4H-SiC, substitutional W on the Si site, 4H polytype, charge -1, spin 3/2, on the hexagonal site of Si, about C3v symmetry, nucleus: C with 3 Si at 1.85 to 1.86 Å and 1 W at 2.03 Å, 2.03 Å from the atom with the most spin, mean of 3 alike | DFT-HSE06 | principal ¹³C hyperfine coupling constant of smallest magnitude -9.39 MHz | ¹³C hyperfine principal value A_2 (intermediate in magnitude) -11.4 MHz | largest-magnitude principal value of the ¹³C hyperfine tensor -11.5 MHz | core contribution to A_iso(¹³C) 0.88 MHz